{"formula": "amorphous InGaZnO4 generated with a cooling rate of 270 K/ps", "case": "O atom (neighbours Zn at 1.92 Å (which has 4 O), Zn at 1.95 Å (4 O), In at 2.16 Å (5 O), In at 2.60 Å (5 O)), quenched structure 4 without defects, reorganized into a lower-energy form, spectrum broadened by 1 eV, energy scale aligned using the measured ZnO peak", "xc": "r2SCAN with a full core hole", "remark": "not checked against measurements; a learned potential made the glass", "oxygen K-edge photoabsorption cross section at peak 1 of 3 [Mb]": 0.97, "O K-edge XAS peak cross-section (peak 2 of 3) [Mb]": 0.86, "O K-edge absorption cross section at the 3rd of 3 peaks [Mb]": 0.43}
{"formula": "amorphous indium gallium zinc oxide with an atomic ratio of In:Ga:Zn = 1:2:1", "case": "O atom (neighbours Ga at 1.85 Å (which has 4 O), Ga at 1.87 Å (4 O), Zn at 1.99 Å (3 O); 2.55 Å from the defect) at an O vacancy (charge 0; the missing O was bonded to 1 In, 2 Ga and 1 Zn; nearest metals In at 1.4 Å, Ga at 1.8 Å, Zn at 2.5 Å, Ga at 2.5 Å and Ga at 3.5 Å), broadening = 1 eV, energy calibrated to expt. ZnO peak", "xc": "r2SCAN with a full core hole", "remark": "not checked against measurements; a learned potential made the glass", "oxygen K-edge photoabsorption cross section at peak 1 of 2 [Mb]": 1.09, "O K-edge XAS peak cross-section (peak 2 of 2) [Mb]": 0.49}
{"formula": "amorphous indium gallium zinc oxide with an atomic ratio of In:Ga:Zn = 2:1:1", "case": "O atom (neighbours Ga at 1.82 Å (which has 4 O), Ga at 1.87 Å (6 O), In at 2.20 Å (6 O)), quenched structure 4, no defects, broadening of 1 eV, energy axis shifted so the ZnO peak matches experiment", "xc": "r2SCAN with a full core hole", "remark": "not checked against measurements; a learned potential made the glass", "oxygen K-edge photoabsorption cross section at peak 1 of 3 [Mb]": 1.04, "O K-edge XAS peak cross-section (peak 2 of 3) [Mb]": 0.79, "O K-edge absorption cross section at the 3rd of 3 peaks [Mb]": 0.81}
{"formula": "amorphous InGaO_x (In/Ga = 1/1)", "case": "O atom (neighbours In at 2.09 Å (which has 5 O), In at 2.09 Å (5 O), In at 2.15 Å (6 O); 2.42 Å from the defect) at an O vacancy (charge +2; the missing O was bonded to 3 In and 1 Ga; nearest metals Ga at 2.0 Å, In at 2.3 Å, In at 2.5 Å, In at 2.7 Å and In at 3.3 Å), broadening = 1 eV, energy calibrated to expt. ZnO peak", "xc": "LAK with a full core hole on r2SCAN geometries", "remark": "not checked against measurements; a learned potential made the glass", "oxygen K-edge photoabsorption cross section at peak 1 of 3 [Mb]": 0.84, "O K-edge XAS peak cross-section (peak 2 of 3) [Mb]": 0.81, "O K-edge absorption cross section at the 3rd of 3 peaks [Mb]": 0.77}
{"formula": "glassy In2O3", "case": "O atom (neighbours In at 2.10 Å (which has 5 O), In at 2.15 Å (6 O), In at 2.26 Å (6 O)), quenched structure 2, no defects, broadening of 1 eV, energy axis shifted so the ZnO peak matches experiment", "xc": "r2SCAN with a full core hole", "remark": "not checked against measurements; a learned potential made the glass", "oxygen K-edge photoabsorption cross section at peak 1 of 3 [Mb]": 0.89, "O K-edge XAS peak cross-section (peak 2 of 3) [Mb]": 0.78, "O K-edge absorption cross section at the 3rd of 3 peaks [Mb]": 0.33}
{"formula": "amorphous indium gallium zinc oxide with an atomic ratio of In:Ga:Zn = 3:1:1", "case": "O atom (neighbours Ga at 2.01 Å (which has 5 O), In at 2.20 Å (5 O), In at 2.20 Å (5 O), In at 2.27 Å (5 O)), quenched structure 3, no defects, broadening of 1 eV, energy axis shifted so the ZnO peak matches experiment", "xc": "r2SCAN with half a core hole", "remark": "not checked against measurements; a learned potential made the glass", "oxygen K-edge photoabsorption cross section at peak 1 of 5 [Mb]": 0.96, "O K-edge XAS peak cross-section (peak 2 of 5) [Mb]": 0.92, "O K-edge absorption cross section at the 3rd of 5 peaks [Mb]": 0.90, "O K-edge NEXAFS peak height (absolute cross section, 4th of 5 peaks) [Mb]": 0.89, "O K-edge NEXAFS peak height (absolute cross section, 5th of 5 peaks) [Mb]": 0.51}
{"formula": "amorphous In-Ga-Zn oxide (In:Ga:Zn = 4:1:1)", "case": "O atom (neighbours In at 2.05 Å (which has 5 O), In at 2.07 Å (5 O), In at 2.14 Å (4 O); 2.44 Å from the defect) at an O vacancy (charge 0; the missing O was bonded to 4 In; nearest metals In at 1.6 Å, In at 2.0 Å, In at 2.2 Å, In at 2.6 Å and Ga at 3.7 Å), 1 eV broadening, energy scale calibrated to ZnO's measured peak", "xc": "LAK with a full core hole on r2SCAN geometries", "remark": "not checked against measurements; a learned potential made the glass; it may ionize in a larger cell", "oxygen K-edge photoabsorption cross section at peak 1 of 3 [Mb]": 0.99, "O K-edge XAS peak cross-section (peak 2 of 3) [Mb]": 0.73, "O K-edge absorption cross section at the 3rd of 3 peaks [Mb]": 0.55}
{"formula": "amorphous In-Ga-Zn oxide (In:Ga:Zn = 5:1:3)", "case": "O atom (neighbours Ga at 1.85 Å (which has 4 O), Zn at 1.97 Å (4 O), In at 2.24 Å (6 O), Zn at 2.47 Å (4 O)), defect-free, quenched sample 2, 1 eV broadening, energy scale calibrated to ZnO's measured peak", "xc": "r2SCAN with half a core hole", "remark": "not checked against measurements; a learned potential made the glass", "oxygen K-edge photoabsorption cross section at peak 1 of 2 [Mb]": 0.93, "O K-edge XAS peak cross-section (peak 2 of 2) [Mb]": 1.32}
{"formula": "amorphous indium gallium zinc oxide with an atomic ratio of In:Ga:Zn = 1:3:6", "case": "O atom (neighbours Zn at 2.01 Å (which has 4 O), Ga at 2.06 Å (5 O), Zn at 2.16 Å (5 O), In at 2.21 Å (6 O)), quenched structure 4, no defects, broadening of 1 eV, energy axis shifted so the ZnO peak matches experiment", "xc": "r2SCAN with a full core hole", "remark": "not checked against measurements; a learned potential made the glass", "oxygen K-edge photoabsorption cross section at peak 1 of 3 [Mb]": 1.26, "O K-edge XAS peak cross-section (peak 2 of 3) [Mb]": 0.88, "O K-edge absorption cross section at the 3rd of 3 peaks [Mb]": 0.59}
{"formula": "amorphous indium gallium zinc oxide with an atomic ratio of In:Ga:Zn = 4:2:3", "case": "O atom (neighbours Ga at 1.82 Å (which has 4 O), Zn at 1.95 Å (4 O), In at 2.23 Å (5 O)), quenched structure 2, no defects, broadening of 1 eV, energy axis shifted so the ZnO peak matches experiment", "xc": "LAK with a full core hole on r2SCAN geometries", "remark": "not checked against measurements; a learned potential made the glass", "oxygen K-edge photoabsorption cross section at peak 1 of 3 [Mb]": 1.08, "O K-edge XAS peak cross-section (peak 2 of 3) [Mb]": 0.62, "O K-edge absorption cross section at the 3rd of 3 peaks [Mb]": 0.41}
{"formula": "amorphous indium gallium zinc oxide with an atomic ratio of In:Ga:Zn = 3:1:2", "case": "O atom (of a hydroxyl; neighbours Ga at 1.91 Å (which has 4 O), Zn at 1.92 Å (4 O); H at 0.988 Å; 0.99 Å from the defect) at interstitial H (charge +1; as a hydroxyl; nearest metals Zn at 2.2 Å, Ga at 2.5 Å, Ga at 2.8 Å, Zn at 2.8 Å and In at 3.0 Å), broadening = 1 eV, energy calibrated to expt. ZnO peak", "xc": "LAK with a full core hole on r2SCAN geometries", "remark": "not checked against measurements; a learned potential made the glass", "σ_abs at the only O K-edge peak [Mb]": 1.48}
{"formula": "amorphous indium gallium zinc oxide with an atomic ratio of In:Ga:Zn = 1:3:2", "case": "O atom (neighbours Ga at 1.86 Å (which has 4 O), Ga at 1.88 Å (4 O), Ga at 1.89 Å (4 O)), quenched structure 4, no defects, broadening of 1 eV, energy axis shifted so the ZnO peak matches experiment", "xc": "r2SCAN with half a core hole", "remark": "not checked against measurements; a learned potential made the glass", "σ_abs at the only O K-edge peak [Mb]": 1.69}